First-principles data

With PBEsol, we obtain for AlC2GeMo4 (P-6m2, hexagonal) a softest optical mode frequency at q = 0 (negative if unstable) of 76.55 cm^-1.
Calculations on ReAu3Cu (C2/c) (-3% biaxial strain in the (100) plane) with HSE12s (remark: doubtful: the cells may differ in a second way, such as a distortion that only some of them made, so their differences needn't come from the stated change) yield a magnetic moment per atom of 0.54 μB per atom.